Within PBEsol on HSE06 geometries, interstitial Au in GaN (charge +2, spin 1/2, about Cs symmetry, nucleus: Ga with 4 N at 1.95 to 1.98 Å, 2.75 Å from the atom with the most spin) is found to have a net spin on the atom (in its Voronoi cell) of 0.001 electrons.
Within DD-PBE0 on HSE06 geometries, a Ga–Mn defect pair (Ga(Si)–Mnᵢ) in Si (charge 0, spin 2, about Cs symmetry, nucleus: Si with 3 Si at 2.35 to 2.39 Å, 1 Ga at 2.47 Å and 1 Mn at 2.70 Å, 2.7 Å from the atom with the most spin, mean of 2 alike) is found to have a net spin on the atom (in its Voronoi cell) of 0.046 electrons.
Within PBEsol on HSE06 geometries, interstitial H in zinc-blende InP [F-43m] (charge 0, spin 1/2, about C3v symmetry, nucleus: P with 1 H at 1.46 Å and 3 In at 2.57 Å, 3.02 Å from the atom with the most spin) (remark: this charge is never the stable one) is found to have a net spin on the atom (in its Voronoi cell) of 0.084 electrons.
Within r²SCAN on HSE06 geometries, an Al–N defect pair (Al(Y)–N(O)) in cubic O₃Y₂ (charge 0, spin 1/2, on the Y site with 6 O at a mean 2.28 Å, about C1 symmetry, nucleus: O with 4 Y at 2.22 to 2.31 Å, 4.69 Å from the atom with the most spin) is found to have a net spin on the atom (in its Voronoi cell) of 0.009 electrons.
F on O's site next to F on O's site in theta-Al2O3 [C2/m] (charge +1, spin 1/2, on the O site with 3 Al at a mean 1.83 Å and the O site with 3 Al at a mean 1.79 Å, about C1 symmetry, nucleus: F with 3 Al at 1.85 to 2.12 Å, part of the defect, 1.85 Å from the atom with the most spin) was studied in PBEsol on HSE06 geometries (remark: this charge is never the stable one), where its net spin on the atom (in its Voronoi cell) equals 0.065 electrons.
A Mg–Nb defect pair (Mg(Hf)–Nb(Hf)) in baddeleyite-type HfO₂ (charge 0, spin 1/2, about C1 symmetry, nucleus: Nb with 7 O at 1.84 to 2.31 Å, part of the defect, 4.24 Å from the atom with the most spin) was studied in DD-PBE0 on HSE06 geometries (remark: this charge is never the stable one), where its net spin on the atom (in its Voronoi cell) equals 0.000 electrons.
An In–N defect pair (In(Ge)–N(Ge)) in Ge (at the measured lattice, charge -1, spin 1/2, about C3v symmetry, nucleus: Ge with 4 Ge at 2.45 to 2.46 Å, 8.27 Å from the atom with the most spin, mean of 6 alike) was studied in DD-PBE0 on HSE06 geometries (remark: the cell is far too small for this state; sensitive to the k-mesh), where its net spin on the atom (in its Voronoi cell) equals 0.009 electrons.
Au on Si's site in 4H-SiC [P63mc] (4H polytype, charge +1, spin 1, on the hexagonal site of Si, about Cs symmetry, nucleus: Si with 4 C at 1.86 to 1.89 Å, 3.78 Å from the atom with the most spin, mean of 2 alike) was studied in PBEsol on HSE06 geometries (remark: the ground state is unsure), where its net spin on the atom (in its Voronoi cell) equals 0.015 electrons.
A Ga–S defect pair (Ga(As)–S(As)) in AsGa (charge 0, spin 1/2, about C1 symmetry, nucleus: Ga with 1 Ga at 2.37 Å and 3 As at 2.46 to 2.47 Å, 2.37 Å from the atom with the most spin) was studied in DD-PBE0 on HSE06 geometries (remark: sensitive to the k-mesh), where its net spin on the atom (in its Voronoi cell) equals 0.003 electrons.
Cr substituting for Hf in ordered Hf₀.₅Zr₀.₅O₂ [Pc] (polar orthorhombic phase, Hf and Zr in alternate (001) planes, charge 0, spin 1, about C1 symmetry, nucleus: Zr with 7 O at 2.04 to 2.33 Å, 3.34 Å from the atom with the most spin) was studied in HSE06, where its net spin on the atom (in its Voronoi cell) equals 0.004 electrons, its net s spin on the atom (in its PAW sphere) equals 0.002 electrons and its net d spin on the atom (in its PAW sphere) equals 0.002 electrons.
Within r²SCAN on HSE06 geometries, Ga on Si's site next to interstitial Cu in α-quartz SiO2 [P3221] (charge +1, spin 1/2, about C1 symmetry, nucleus: Si with 4 O at 1.59 to 1.64 Å, 2.82 Å from the atom with the most spin) is found to have a net spin on the atom (in its Voronoi cell) of 0.002 electrons.
Within PBEsol on HSE06 geometries, a Nb–H defect pair (Nb(Zr)–Hᵢ) in baddeleyite (O₂Zr) (charge +1, spin 1/2, about C1 symmetry, nucleus: Zr with 7 O at 2.05 to 2.26 Å, 3.54 Å from the atom with the most spin) is found to have a net spin on the atom (in its Voronoi cell) of 0.007 electrons.
Vanadium substituting for Si in orthorhombic N₂OSi₂ [Cmc2₁] (charge -1, spin 1, about C1 symmetry, nucleus: Si with 1 O at 1.64 Å and 3 N at 1.67 to 1.74 Å, 3.0 Å from the atom with the most spin, mean of 2 alike) was studied in HSE06, where its net spin on the atom (in its Voronoi cell) equals 0.008 electrons, its net s spin on the atom (in its PAW sphere) equals 0.003 electrons, its net p spin on the atom (in its PAW sphere) equals 0.004 electrons and its net d spin on the atom (in its PAW sphere) equals 0.002 electrons.
Os substituting for Ga in GaP (charge 0, spin 1/2, about C3v symmetry, nucleus: Ga with 4 P at 2.36 to 2.40 Å, 3.82 Å from the atom with the most spin, mean of 6 alike) was studied in HSE06, where its net spin on the atom (in its Voronoi cell) equals 0.004 electrons, its net s spin on the atom (in its PAW sphere) equals 0.001 electrons and its net p spin on the atom (in its PAW sphere) equals 0.002 electrons.
A Ge–vacancy defect pair (Ge(La)–V(La)) in A-type La₂O₃ (charge -1, spin 1/2, about C1 symmetry, nucleus: La with 7 O at 2.35 to 2.69 Å, 2.69 Å from the atom with the most spin) was studied in PBEsol on HSE06 geometries (remark: this charge is never the stable one), where its net spin on the atom (in its Voronoi cell) equals -0.005 electrons.